Simulation summary

We ran r²SCAN on an O atom (bonded to 3 Ga; 2.69 Å from the defect) at an O vacancy (charge +2; the missing O was bonded to 2 Ga and 1 Zn; nearest metals Zn at 2.1 Å, Ga at 2.4 Å, Ga at 2.6 Å, Ga at 2.9 Å and Ga at 3.2 Å) in amorphous Ga-Zn-O with Ga:Zn = 5:1 (remark: not checked against measurements; a learned potential made the glass; without the cell's charged background, about 0.2 eV higher per unit of positive charge; with the core hole its sign may differ) and found that its initial-state O 1s core-level shift (CLS) from the mean O binding energy in the defect-free film is 0.59 eV and its defect-induced initial-state shift in the O 1s binding energy of the same atom is 0.36 eV.
We ran r2SCAN + T-matrix and Boltzmann transport on Sr on the Zn site in B4 ZnO (N_defect = 1E+20 cm-3, zero defect charge) (remark: this method missed its lab check) and found that its average rate of phonon scattering by defects at 1.5 THz is 34 ns⁻¹, its average rate of phonon scattering by defects at 2 THz is 130 ns⁻¹, its average rate of phonon scattering by defects at 3 THz is 49 ns⁻¹ and its average rate of phonon scattering by defects at 4 THz is 30 ns⁻¹.
We ran optB88-vdW//rev-vdW-DF2 on the reaction SiH3CH3* → CH3* + SiH3* on Co/Si-terminated CoSi(100) precovered with 1.3 iPr-amd per nm² (1.56 nm² cell, iPr-amd: N,N'-diisopropylacetamidinate) (remark: the same calculation in rev-vdW-DF2 missed its lab check on clean surfaces' barriers; the barrier may be too high, as the path starts above the reactants' lowest state) and found that its reverse barrier height, Eb,rev, from products at infinite separation on the surface is 1.16 eV and its apparent activation energy relative to the gas-phase reactant is 0.00 eV.
When F at a vacancy trap on the N sublattice of Ti2CN (space group I4_1/amd) (F coordinated by 6 Ti) is calculated with r²SCAN, the partial charge on fluorine from Bader analysis is -0.88 e and the fluorine atomic volume V from Bader partitioning is 10.1 Å³.
When a B–C defect pair (B_Si–C_N) in β-Si3N4 (N sublattice position coordinated by 3 Si atoms, mean separation 1.73 Å, total spin magnetization 1 μB (charge state +1), 0 μB (charge state 0)) is calculated with DD-r2SCAN + one-dimensional multiphonon theory with HSE06 coupling (remark: from an extrapolated curve; such values missed their lab check badly, and real capture can be far faster), the direct non-radiative multiphonon capture cross-section for holes at 300 K, defect initially in charge state 0 is 2.1e-16 cm².
We ran r2SCAN molecular dynamics on one impact of a neutral 25 eV F atom on single layer of MoS2 (incidence 0° from the normal, target 0.1 Å from the outermost Mo, straight path 1.77 Å and 1.80 Å from two S atoms at the top, T_slab = 0 K, depth counted down from the host's highest atom, negative above) (remark: one trajectory, not a mean) and found that its kinetic energy of the substrate at t = 0.6 fs is 0.00 eV, its kinetic energy of the substrate at t = 4.5 fs is 0.00 eV, its kinetic energy of the substrate at t = 8.4 fs is 0.00 eV, its kinetic energy of the substrate at t = 12.4 fs is 0.02 eV, its kinetic energy of the substrate at t = 16.6 fs is 0.36 eV and its kinetic energy of the substrate at t = 22.2 fs is 4.29 eV.
When an interstitial Ni atom in alpha-Al2O3 (charge +3, spin 1/2, about Ci symmetry, nucleus: Al with 6 O at 1.82 to 2.06 Å, 3.72 Å from the atom with the most spin, mean of 2 alike) is calculated with r2SCAN on HSE06 geometries (remark: the isotropic part lacks core polarization), the ²⁷Al isotropic hyperfine coupling constant is 3.32 MHz and the ²⁷Al anisotropic hyperfine constant b (A∥ = a + 2b) is 0.98 MHz.
We ran r²SCAN on an O atom (bonded to 1 Ga and 2 Zn at 1.84 to 1.97 Å) in amorphous Ga-Zn-O with Ga:Zn = 2:1 (non-defective cell, melt-quench realization 8) (remark: such values missed their lab check; a learned potential made the glass) and found that its oxygen-17 quadrupolar coupling C_Q is 3.58 MHz and its electric-field-gradient (EFG) asymmetry η is 0.65.
When a single adatom of Mo on Al(111) with one quarter of its top-layer sites taken by Ag is calculated with transition-state theory on RPBE with r2SCAN+rVV10's prefactor (remark: not checked against measurements; the search for paths was incomplete; a lower route may have been missed; a lower site may have been missed; the adatom is metastable, as it's lower once it enters or rearranges the surface; functionals disagree on its spin; the added element's arrangement is assumed), the k_hop per path along the easiest direction (T = 25 °C) is 290000 s⁻¹, the k_hop per path along the easiest direction (T = 100 °C) is 7.9e+06 s⁻¹, the k_hop per path along the easiest direction (T = 250 °C) is 3.4e+08 s⁻¹ and the k_hop per path along the easiest direction (T = 400 °C) is 2.7e+09 s⁻¹.
When Rh_Ti in TiSi(210) (Si/Ti-terminated, site depth 3.1 Å) (setting with a > c > b) is calculated with RPBE on rescaled rev-vdW-DF2 geometries (remark: the same calculation in rev-vdW-DF2 missed its lab check on pure metals), the formation energy of substitutional Rh on the Ti site (referenced to the elemental solids) is 1.05 eV and the energy of segregation from the corresponding site 5.1 Å deep to this site (negative if favorable) is -0.05 eV.
When the interstitial N-N pair in RuAl (space group Pm-3m) (CsCl prototype, 108-site supercell, pair distance 3.65 Å, 1 common host neighbour, both N coordinated by 2 Al and 4 Ru) is calculated with PBEsol on rescaled r2SCAN geometries (remark: not checked against measurements), the pair binding energy (positive when binding is favorable) is -0.083 eV.
When CH3 adsorbed on Al-terminated Al3Ta(110) precovered with 17.2 Al per nm² (1.4 nm² cell) is calculated with r2SCAN+rVV10//rev-vdW-DF2 (remark: the same calculation in rev-vdW-DF2 missed its lab check on clean surfaces; the surface itself rearranges), the adsorption energy E_ads (negative = bound) is -1.55 eV and the change in adsorption energy relative to the clean surface (positive = weaker binding) is 0.38 eV.
We ran r2SCAN+rVV10 on bare Ru(10-10) following chlorine adsorption, 17.4 × 10¹⁴ cm⁻² Cl added (0.92 nm² supercell) (remark: a rebuilt layer, which a real surface needn't reach; its electronic state is in doubt; r2SCAN+rVV10's magnetism here may be an artefact) and found that its mean net atomic charge (Bader) before modification, surface Ru that gains 1 added Cl neighbors is -0.03 e, its mean atoms-in-molecules (AIM) Bader charge after the modification for surface Ru having 1 added Cl in its coordination shell is 0.17 e, its initial mean bond distance to back-bonded Ru neighbours, intact bonds, for surface Ru that takes up 1 added Cl is 2.645 angstrom and its average length of the unbroken Ru–Ru back bonds after surface modification, for surface Ru atoms with 1 added Cl attached is 2.641 angstrom.
When vacancy-assisted Ga migration in WSi2 (space group I4/mmm) (replacing silicon, with a silicon-site vacancy as its partner) is calculated with RPBE on r2SCAN geometries (remark: the same calculation in r2SCAN missed its lab check; may not be converged with the cell's size), the diffusion activation energy at constant vacancy concentration is 0.77 eV.
When O_i near the SiO2/4H-SiC(1-100) interface (depth 0.1 Å in amorphous SiO2 measured from interface 2, bonds to 3 Si in the +2 charge state and to 2 Si in the -2 state, Fermi energy at the VBM of 4H-SiC, referenced to molecular O2) is calculated with HSE06 (remark: one site in one model; includes a wider rearrangement of the stack; the defect moves or rebonds away from this site; not checked against measurements), the defect formation energy in charge state +1 is -2.48 eV.
We ran RPBE//rev-vdW-DF2 on the surface reaction of Cu(1-dimethylamino-2-propoxide)2*, Cu(dmap)2* → Cu(CH3N(CH3)CH2C(CH3)O)(dmap)* + H*, on Al-terminated θ-CuAl2(001) with 5.5 C2H5 per nm² already adsorbed (1.83 nm² cell, dmap: 1-dimethylamino-2-propoxide) (remark: the surface itself rearranges; the layer rearranges into a higher form than its reference, and a lower one may exist) and found that its apparent activation energy relative to the gas-phase reactant is 5.23 eV.
When the elementary step Al(acac)(CH3)* → Al(acac)* + CH3* on a Rh(100) slab (acac: acetylacetonate) is calculated with RPBE//rev-vdW-DF2 (remark: this method puts whole depositions too far uphill), the energy of reaction with all species adsorbed separately is 0.49 eV.
We ran r²SCAN on an O vacancy with added 2 H near the interface of amorphous SiO2 on amorphous InGaZnO4 (3.1 Å into the amorphous InGaZnO4 from interface 2) (remark: one site in one model; not checked against measurements) and found that its dissociation energy into 2 separate interstitial H atoms 6.0 Å into amorphous InGaZnO4 (positive if bound), Fermi level at the conduction band minimum of amorphous InGaZnO4 is -0.47 eV.
We ran r2SCAN+rVV10 on the band of the N-C stretch of CH2 bonded to C and N (mixed with the N-C stretch of CH3 bonded to N; one mode per cell) at the reacting site after the step (O)2Hf(NEtMe)2* + H2O → (O)2Hf(NEtMe)(OH)* + HNEtMe (earlier: Hf(NEtMe)4 binds at O-H and loses NEtMe as HNEtMe, then the grafted group loses NEtMe as HNEtMe to another O-H) on a-SiO2 surface at a coverage of 4.1 OH/nm² (1.5 nm² surface cell) (remark: one small patch, and a learned potential made the glass; the product may have lower forms) and found that its average length of the bonds undergoing the stretching vibration is 1.464 angstrom, its longitudinal interatomic force constant (Cartesian IFC) of the bond is 17.8 eV/Å² and its proportion of the band due to the named motion is 33 %.
We ran ωB97M-V//ωB97X-D3(BJ) on the gas-phase reaction of Nb((CH3)3CN)(N(CH3)2)3 with Si2H6 to form the addition product Nb(SiH3NC(CH3)3)(N(CH3)2)3(SiH3) and found that its Eckart transmission coefficient for the highest-energy transition state at 100 °C is 1, its Eckart transmission coefficient for the highest-energy transition state at 200 °C is 1, its Eckart transmission coefficient for the highest-energy transition state at 300 °C is 1 and its Eckart transmission coefficient for the highest-energy transition state at 400 °C is 1.
When Zn on the Rh site in RhAl (space group Pm-3m) is calculated with r²SCAN (remark: not checked against measurements), the defect formation energy of dissolved Zn, chemical potentials fixed by bulk Zn and bulk Rh is 2.81 eV.
When a Sn atom (in C6H18N3Sn; bonded to 3 N, and to O of the surface) of the adsorbed product of the step O-H* + Sn(NMe2)4 → O-Sn(NMe2)3* + HNMe2 on Si(100)-2×1 surface saturated with H–Si–Si–OH dimers, all oriented the same way within a row (coverage 0.85 × 10¹⁴ cm⁻²) is calculated with r2SCAN ΔSCF on r2SCAN+rVV10 geometries (remark: its lab check passed, but had no case like this; the surface is metastable, as it has a lower form; its calibration, in a metal, may not carry over; the product may have lower forms; less sure, as electrons probably drifted into a level that the hole pulls down), the EB(Sn 3d5/2) (adsorbate-free surface E_vac = 0, calibrated to one experimental line) is 491.42 eV.
When the reactant complex of the gas-phase addition Nb((CH3)3CN)(N(CH3)2)3 + SiH2Cl2 → Nb(SiH2ClNC(CH3)3)(N(CH3)2)3Cl (singlet) is calculated with r2SCAN-D4//ωB97X-D3(BJ) (remark: not checked against measurements), the enthalpy at 298 K with respect to the infinitely separated reactants is -42.9 kJ/mol.
When the MoO2* → MoO* + O* step on Mo3Si(110) with Si termination and 11.8 O per nm² preadsorbed (supercell area of 1.35 nm²) is calculated with harmonic transition-state theory on optB88-vdW//rev-vdW-DF2 (remark: the same calculation in rev-vdW-DF2 missed its lab check on clean surfaces' barriers; the surface itself rearranges; the layer rearranges into a higher form than its reference, and a lower one may exist; the layer has a lower arrangement that the search missed), the log10 kf(200 °C) in s⁻¹ is -1.1, the log10 kf(300 °C) in s⁻¹ is 1.4 and the log10 kf(400 °C) in s⁻¹ is 3.1.